r²SCAN run on K2MgCl2I2 [I4/mmm, tetragonal], neutral potassium vacancy defect, 35-atom host supercell, chemical potentials taken from the elemental phases finished: formation energy = 4.81 eV
r²SCAN run on Rh3Zn2Al [Cmmm, orthorhombic], neutral zinc vacancy defect (site 3 of 3), 36-atom host supercell, chemical potentials taken from the elemental phases finished: formation energy = 2.89 eV
WC run on Fe2ZrO5 [Cmcm], neutral O interstitial, 48-atom cell, from the pure elements (remark: doubtful: it includes the strain energy of another functional's geometry) finished: formation energy = 0.41 eV
SevenNet-0 (machine-learned potential) run on ZrNi4Ga [F-43m, cubic], neutral zirconium-on-nickel antisite defect, 24-atom host supercell, chemical potentials taken from the elemental phases finished: formation energy = 1.35 eV